DFT results

When a (01-18)-oriented HgRh4Y3 surface (space group R-3m, No. 166) is calculated with DFT-r2SCAN, the surface energy σ is 1.40 J m-2.

We ran r2SCAN+rVV10 on a (213)-oriented ZnSiBi2 surface (space group I-42d, No. 122) and found that its surface energy σ is 0.65 J m-2.

We ran DFT-r2SCAN on the (201) surface of PtSnTe (space group P213) and found that its surface energy σ is 0.82 J m-2.

We ran DFT-r2SCAN on a (10-1)-oriented Mg2Ca2As2O surface (space group C2/m, No. 12) and found that its surface energy σ is 0.71 J m-2.

When a (010)-oriented Th5SiS4 surface (space group Immm, No. 71) is calculated with DFT-r2SCAN, the surface energy σ is 0.89 J m-2.

We ran DFT-r2SCAN on a (301)-oriented delta1-lithium zinc phosphate surface (remark: may be polar) and found that its surface energy σ is 0.80 J m-2.

When a (11-23)-oriented Cu3TbS3 surface (space group R-3, No. 148) is calculated with DFT-r2SCAN, the surface energy σ is 0.45 J m-2.

When the (001) facet of strontium nickel molybdate (Sr2NiMoO6) (space group I4/m, No. 87) is calculated with r2SCAN+U, the surface energy σ is 1.25 J m-2.

When a (010)-oriented SnZnAsP surface (space group Cc, No. 9) is calculated with r2SCAN+rVV10, the surface energy σ is 0.86 J m-2.

When a (100)-oriented MnSb3 surface (space group Im-3, No. 204) is calculated with DFT-r2SCAN, the surface energy σ is 0.53 J m-2.

When a (110)-oriented Co3Fe8 surface (space group C2/m, No. 12) is calculated with DFT-r2SCAN, the surface energy σ is 2.84 J m-2.

When a (210)-oriented Cu4YSi2 surface (space group P4_2/mnm, No. 136) is calculated with DFT-r2SCAN, the surface energy σ is 1.53 J m-2.

When the (010) surface of HfFeAl (space group Cmcm) is calculated with DFT-r2SCAN, the surface energy σ is 2.11 J m-2.

We ran r2SCAN+rVV10 on a (10-17)-oriented HoCsTe2 surface (space group R-3m, No. 166) and found that its surface energy σ is 0.41 J m-2.

We ran DFT-r2SCAN on the (21-34) surface of Mg3WO6 (space group R-3) and found that its surface energy σ is 1.27 J m-2.

When a (110)-oriented Co2K6O7 surface (space group P2_1/c, No. 14) is calculated with r2SCAN+U (remark: may be polar), the surface energy σ is 0.43 J m-2.

We ran DFT-r2SCAN on a (001)-oriented AlHg2CuS4 surface (space group I-42m, No. 121) and found that its surface energy σ is 0.31 J m-2.

When a (001)-oriented GeSbSe surface (space group Pnna, No. 52) is calculated with r2SCAN+rVV10, the surface energy σ is 0.15 J m-2.

We ran DFT-r2SCAN on the (201) surface of NdNiO2 (space group P4/mmm) and found that its surface energy σ is 1.28 J m-2.

When the (201) surface of BaBiBS4 (space group C2/m) is calculated with DFT-r2SCAN, the surface energy σ is 0.20 J m-2.

When a (11-21)-oriented Ga2FeZr6 surface (space group P-62m, No. 189) is calculated with DFT-r2SCAN, the surface energy σ is 1.73 J m-2.

We ran r2SCAN+rVV10 on a (100)-oriented InKO surface (space group C2/m, No. 12) and found that its surface energy σ is 0.35 J m-2.

When a (100)-oriented ZrNd2CaN4 surface (space group Fmm2, No. 42) is calculated with DFT-r2SCAN, the surface energy σ is 1.71 J m-2.

We ran DFT-r2SCAN on the (321) surface of V5Ge2B (space group I4/mcm) and found that its surface energy σ is 2.40 J m-2.

We ran DFT-r2SCAN on a (210)-oriented CdTm2Ge2 surface (space group P4/mbm, No. 127) and found that its surface energy σ is 1.20 J m-2.

We ran DFT-r2SCAN on a (21-30)-oriented AlFeMn surface (space group P6_3/mmc, No. 194) (remark: perhaps lowered by a distortion) and found that its surface energy σ is 2.05 J m-2.

When a (103)-oriented ordered Cd0.25Zn0.75Te surface (space group I-42m, No. 121) is calculated with DFT-r2SCAN, the surface energy σ is 0.44 J m-2.

We ran DFT-r2SCAN on a (110)-oriented InCd2CuS4 surface (space group Cm, No. 8) and found that its surface energy σ is 0.46 J m-2.

When a (103)-oriented Th4CaAs5 surface (space group Immm, No. 71) is calculated with DFT-r2SCAN, the surface energy σ is 1.01 J m-2.

When a (22-3)-oriented ordered Mg0.6Hg0.4Se surface (space group C2, No. 5) is calculated with DFT-r2SCAN, the surface energy σ is 0.39 J m-2.

We ran DFT-r2SCAN on a (221)-oriented TcTa surface (space group Pm-3m, No. 221) and found that its surface energy σ is 3.52 J m-2.

We ran DFT-r2SCAN on the (001) surface of Ag2HgGeSe3S (space group Cm) (remark: may be polar) and found that its surface energy σ is 0.73 J m-2.